First-principles data

| crystal | space group | system | functional | remark | result |
|---|---|---|---|---|---|
| orthorhombic Ta3N5 | - | lithium-for-tantalum substitution (LiTa), occupying the 4c position with 6 neighbouring N at an average of 2.08 Å, chemical potentials -1.85 eV (Li) and -1.68 eV (Ta) measured from their elemental values | r²SCAN with HSE06 band edges | not checked against measurements | formation energy with Fermi level at valence band top (charge +2) 3.08 eV; formation energy with Fermi level at valence band top (charge +1) 4.14 eV; formation energy with Fermi level at valence band top (charge 0) 5.80 eV; formation energy with Fermi level at valence band top (charge -1) 7.46 eV; formation energy with Fermi level at valence band top (charge -4) 10.61 eV; formation energy with Fermi level in mid gap 5.27 eV |
| Ta | Im-3m | N_i migration | PBEsol + harmonic transition-state theory on rescaled r²SCAN geometries and vibrations | the same calculation in r2SCAN missed its lab check on diffusivities | log10 of the diffusivity in m²/s (100 °C) -26.9; log10 of the diffusivity in m²/s (400 °C) -17.8; log10 of the diffusivity in m²/s (800 °C) -13.7; activation energy of diffusion (Arrhenius slope at 400 °C) 1.50 eV; log10 of the diffusion prefactor D0 in m²/s (400 °C) -6.6 |
| monoclinic HfO2 | P21/c | Br on O's site, charge 0, spin 1/2, on the O site with 3 Hf at a mean 2.08 Å, about C1 symmetry, nucleus: Hf with 7 O at 2.05 to 2.24 Å, 3.47 Å from the atom with the most spin | HSE | hardly checked against measurements for such a metal; the orbital term is left out, and may be large; the isotropic part lacks core polarization | principal ¹⁷⁷Hf hyperfine value (smallest in size) 8.19 MHz; principal ¹⁷⁷Hf hyperfine value (middle in size) 9.08 MHz; principal ¹⁷⁷Hf hyperfine value (largest in size) 9.36 MHz |
| 4H-SiC | - | beryllium-for-silicon substitution next to an oxygen interstitial (Be_Si–O_i), 4H polytype, charge 0, on the Si site with 4 C at 1.89 to 1.90 Å, atom: O with 1 Be at 1.50 Å and 2 C at 1.58 Å, part of the defect | HSE06 ΔSCF on r²SCAN geometries | such values missed their lab check | core-level O 1s binding-energy shift (relative to O on C's site at charge +2) -1.62 eV |
| H-segregated Cu(111)/wz-AlN(0001) coincidence interface, Al-terminated | - | 1 solute per 0.72 nm², 13:9 surface unit cell match, twist angle 13.9°, AlN strain -2.2% and -2.2% | GGA-PBEsol | the same calculation in r2SCAN missed its lab check; an idealized interface, with no sites tried inside the AlN; the conductor would break within itself first; includes a transfer of charge that parted faces wouldn't have | Rice-Wang change in the work of separation per solute atom (negative if embrittling) (solute on the AlN fracture surface) -1.14 eV |
| α-cristobalite SiO2(101) with 4.9 single silanols per nm² | - | band of the N-H stretch of NH bonded to C and Hf (one mode per cell) at the reacting site after the step O-HfCl3* + MeNH2 → O-HfCl2(NHMe)* + HCl (earlier: HfCl4 binds at O-H and loses Cl as HCl), 1.6 nm² cell | r²SCAN+rVV10 | such values missed their lab check in r2SCAN+rVV10; the product may have lower forms | harmonic wavenumber 3457 cm-1; anharmonic wavenumber (Morse estimate) 3297 cm-1; harmonic wavenumber with D in place of H 2524 cm-1 |
| a-InGaO (In:Ga = 2:1) | - | O atom (bonded to 3 In and 1 Ga; 2.40 Å from the defect) at interstitial H (charge -1; as a hydroxyl; nearest metals In at 2.5 Å, In at 2.6 Å, In at 2.7 Å, Ga at 2.8 Å and Ga at 3.1 Å) | r²SCAN | such values missed their lab check; a learned potential made the glass; metals trap two of the electrons, and in HSE06 such forms are almost never as stable as charge +1; includes a lasting rearrangement of the glass | quadrupole coupling C_Q of ¹⁷O -2.32 MHz; field-gradient asymmetry η 0.52 |
| rearranged form of fluorinated wurtzite ZnO(10-10), with F | - | recoil ejection of O from the surface, kick along the outward normal to the O atom, which has 4 O-Zn bonds to the surface and lies 1.75 Å below the highest atom, 1.34 nm² cell at 0 K, one trajectory after a recoil of 7.915 eV | r²SCAN molecular dynamics | - | magnetic moment within the O's atomic spheres (at 5.63 fs) 0.00 μB; magnetic moment within the O's atomic spheres (at 11.93 fs) 0.00 μB; magnetic moment within the O's atomic spheres (at 18.26 fs) 0.00 μB; magnetic moment within the O's atomic spheres (at 27.92 fs) 1.14 μB; magnetic moment within the O's atomic spheres (at 40.06 fs) 1.30 μB; magnetic moment within the O's atomic spheres (at 55.95 fs) 1.46 μB |